CoAgCu2 (P3m1) was studied in LDA, where its electronic density of states near the Fermi level (within about 0.4 eV) equals 0.784 states/eV per atom, its electron spin polarization in an energy window around EF equals -53.31 % and its max. atomic spin moment ms equals 1.601 μ_B. Si4Ge3Sn (P3m1) was studied in rev-vdW-DF2, where its electronic density of states near the Fermi level (within about 0.4 eV) equals 0.087 states/eV per atom. TiGeSi (F222) was studied in LDA, where its electronic density of states near the Fermi level (within about 0.4 eV) equals 0.372 states/eV per atom. Within PBEsol, a Hg-for-Au substitution (HgAu) in AuAg3In (R3m) (under +1.5% of biaxial strain in the (0001) plane, 14.3% Hg) is found to have an electronic density of states near the Fermi level (within about 0.4 eV) of 0.308 states/eV per atom. Within r2SCAN, a neutral Si vacancy (VSi) (site 1 of 4) in MoSi4C5 (P3m1) (40-atom cell) (remark: doubtful: the average over energy may be far from the value at the Fermi level itself, and can even change the other way) is found to have an electronic density of states near the Fermi level (within about 0.4 eV) of 0.195 states/eV per atom. WTiSi2 (Pmm2) was studied in PBE, where its electronic density of states near the Fermi level (within about 0.4 eV) equals 0.427 states/eV per atom. A F-for-N substitution (FN) (site 2 of 4) in WMoN2 (P3m1) (1 in 16) was studied in PBE, where its electronic density of states near the Fermi level (within about 0.4 eV) equals 0.432 states/eV per atom. A neutral Mo-on-Ru antisite in MoRu (P-6m2) (under +1.2% of biaxial strain in the (0001) plane, 36-atom cell) was studied in PBEsol, where its electronic density of states near the Fermi level (within about 0.4 eV) equals 1.007 states/eV per atom. Within PBEsol, a neutral Hf vacancy (VHf) (site 2 of 4) in Hf4ZrN5 (Cm) (30-atom cell) is found to have an electronic density of states near the Fermi level (within about 0.4 eV) of 0.312 states/eV per atom. A neutral N vacancy (VN) in Ti2CN (P4/mmm) (under +1% of biaxial strain in the (001) plane, 32-atom cell) was studied in PBEsol, where its electronic density of states near the Fermi level (within about 0.4 eV) equals 0.301 states/eV per atom. SrCaIr3O8 (R3m) was studied in PBEsol (remark: doubtful: the average over energy may be far from the value at the Fermi level itself, and can even change the other way), where its electronic density of states near the Fermi level (within about 0.4 eV) equals 0.470 states/eV per atom. ReMo3S3Se2Te3 (Cm) was studied in PBE, where its electronic density of states near the Fermi level (within about 0.4 eV) equals 0.225 states/eV per atom. TaMoN2 (P-3m1) was studied in LDA, where its electronic density of states near the Fermi level (within about 0.4 eV) equals 0.388 states/eV per atom. A Si-for-Sb substitution (SiSb) in Ge2SbGaTe5 (P3m1) (1 in 4) was studied in vdW-DF2, where its electronic density of states near the Fermi level (within about 0.4 eV) equals 0.344 states/eV per atom. Within PBE, Co4NiSi10 (C2/m) is found to have an electronic density of states near the Fermi level (within about 0.4 eV) of 0.289 states/eV per atom. A Se-for-S substitution (SeS) (next to 4 W and 2 Zr) in ZrWS2 (Pmm2) (12.5% Se) was studied in PBE, where its electronic density of states near the Fermi level (within about 0.4 eV) equals 0.492 states/eV per atom.